Calculated properties

Q: What does vdW-DF3-opt2 give for CsPtF$_6$ [R$\bar{3}$m] (remark: doubtful: it includes the strain energy of another functional's geometry)?
A: The formation enthalpy is -1.8 eV atom⁻¹.

Q: What does PBEsol give for MgAg$_2$GeO$_4$ [I$\bar{4}$]?
A: The formation enthalpy is -1.3 eV atom⁻¹.

Q: What does r²SCAN give for FeAuZn [P4/nmm]?
A: The formation enthalpy is -0.1 eV atom⁻¹.

Q: What does r²SCAN+SOC give for CaCuPtGe$_2$ [I$\bar{4}$m2] (remark: doubtful: it includes the strain energy of another functional's geometry)?
A: The formation enthalpy is -0.6 eV atom⁻¹.

Q: What does PET-OMat-S (machine-learned potential) give for Ru$_6$Pt$_4$CuNiAl$_4$ [I4/mmm]?
A: The formation enthalpy is -0.2 eV atom⁻¹.

Q: What does PBEsol give for W$_2$IrRh [P4/mmm]?
A: The formation enthalpy is -0.2 eV atom⁻¹.

Q: What does MACE-MPA-0 (machine-learned potential) give for Ti$_6$VFe$_2$Pt$_3$N$_3$ [C2/m]?
A: The formation enthalpy is -1.0 eV atom⁻¹.

Q: What does r²SCAN give for Ba$_2$Au$_6$Tl$_5$In [Pm]?
A: The formation enthalpy is -0.4 eV atom⁻¹.

Q: What does PBEsol give for Sr2BiSbO2Te3 [Cm]?
A: The formation enthalpy is -1.4 eV atom⁻¹.

Task: estimate the r²SCAN+rVV10 result for Zr$_3$Pt$_2$PdAlIn$_2$ [Amm2] (remark: doubtful: it includes the strain energy of another functional's geometry).
Answer: formation enthalpy -0.9 eV atom⁻¹

Task: estimate the r²SCAN result for TiNbMnRu [F-43m].
Answer: formation enthalpy -0.4 eV atom⁻¹

Q: What does N12 give for ordered GaTe$_{0.625}$Se$_{0.125}$S$_{0.25}$ [Pm] (remark: doubtful: it includes the strain energy of another functional's geometry)?
A: The formation enthalpy is -0.4 eV atom⁻¹.

Task: estimate the vdW-DF2 result for Li2Ba2BiSb [Imma] (remark: doubtful: it includes the strain energy of another functional's geometry).
Answer: formation enthalpy -1.0 eV atom⁻¹

Q: What does LDA give for TaNb$_2$Al [P4/mmm] (remark: doubtful: it includes the strain energy of another functional's geometry)?
A: The formation enthalpy is -0.1 eV atom⁻¹.

Q: What does PBEsol give for Ag$_2$Cu$_7$ [Immm]?
A: The formation enthalpy is 0.1 eV atom⁻¹.

Q: What does r²SCAN give for Co$_{12}$CuPd$_3$ [P$\bar{6}$m2]?
A: The formation enthalpy is 0.1 eV atom⁻¹.

Task: estimate the PBEsol result for TaMn$_2$Si [Fm$\bar{3}$m].
Answer: formation enthalpy -0.5 eV atom⁻¹

Q: What does PBEsol give for BaIrGaO$_6$ [P312]?
A: The formation enthalpy is -1.5 eV atom⁻¹.

Q: What does PBEsol give for SrCaGeO$_4$ [Cmcm] (remark: doubtful: it relaxed to a cell whose proportions differ from the given one's by over 8%)?
A: The formation enthalpy is -2.6 eV atom⁻¹.

Q: What does HSE06 give for TiMoAl2 [Imm2] (remark: doubtful: it includes the strain energy of another functional's geometry)?
A: The formation enthalpy is -0.3 eV atom⁻¹.

Task: estimate the PBEsol result for ZnAl2SiAs4 [I-42m].
Answer: formation enthalpy -0.3 eV atom⁻¹

Task: estimate the MS0 result for Zr$_2$FePtSbAs [Cc] (remark: doubtful: it includes the strain energy of another functional's geometry).
Answer: formation enthalpy -0.9 eV atom⁻¹

Task: estimate the r²SCAN+rVV10 result for Ni$_2$Cu [I4$_1$/amd] (remark: doubtful: it includes the strain energy of another functional's geometry).
Answer: formation enthalpy 0.1 eV atom⁻¹

Q: What does MACE-MPA-0 (machine-learned potential) give for Co$_5$Pt$_6$Ni [Immm]?
A: The formation enthalpy is -0.1 eV atom⁻¹.